DFT results

amorphous SiO2 with 4.1×10¹⁴ OH/cm², reaction OH* + Si(OH)(OtBu)3 → C12H27O4Si* + H2O (Si(OH)(OtBu)3 = tris(tert-butoxy)(hydroxy)silane), 1.45 nm² cell, gas at 10 Pa / transition-state theory on r2SCAN+rVV10 (remark: not checked against measurements; one patch of a glass that a learned potential made; the slab has a lower form; with estimated vibrations) / Arrhenius activation energy for desorption of the gaseous product at 250 °C: 0.71 eV / log10 of the pre-exponential factor for product desorption in s⁻¹ at 250 °C: 12.1 / log10(k_des/s⁻¹) of the gaseous product at 250 °C: 5.3
amorphous HfO2 with 6.7 OH per nm², reaction O-H* + Si(nPr)(OMe)3 → O-Si(nPr)(OMe)2* + MeOH (Si(nPr)(OMe)3 = trimethoxy(propyl)silane), 1.19 nm² cell, gas at 10 Pa / transition-state theory on rev-vdW-DF2//r2SCAN+rVV10 (remark: not checked against measurements; one patch of a glass that a learned potential made; other bonds change too) / Arrhenius activation energy for desorption of the gaseous product at 250 °C: 0.59 eV / log10(k_des/s⁻¹) of the gaseous product at 250 °C: 11.8
amorphous Si3N4 surface with 4.3 NH2 nm⁻² and 4.3 NH nm⁻², reaction N-H* + SiMe3(NHSiMe3) → N-SiMe3* + SiMe3(NH2) (SiMe3(NHSiMe3) = hexamethyldisilazane), 1.16 nm² cell, gas at 10 Pa / transition-state theory on r2SCAN+rVV10 (remark: not checked against measurements; its edge-sharing tetrahedra may be unusually reactive; one patch of a glass that a learned potential made; the slab has a lower form) / Arrhenius activation energy for desorption of the gaseous product at 250 °C: 0.70 eV / log10 of the pre-exponential factor for product desorption in s⁻¹ at 250 °C: 18.3 / log10(k_des/s⁻¹) of the gaseous product at 250 °C: 11.6
amorphous Al2O3 with 7.2×10¹⁴ OH/cm², reaction C8H17S* + H* → OctSH at a full inhibitor layer of 1-octanethiol (bound by OctSH + OH* → C8H17S* + H2O; 4.5 per nm²), 1.11 nm² cell / transition-state theory on r2SCAN+rVV10 (remark: this method missed its lab check on layers' densities and losses; one patch of a glass that a learned potential made; the slab has a lower form) / Arrhenius activation energy for desorption of the gaseous product at 250 °C: 0.95 eV / log10 of the pre-exponential factor for product desorption in s⁻¹ at 250 °C: 20.5 / log10(k_des/s⁻¹) of the gaseous product at 250 °C: 11.3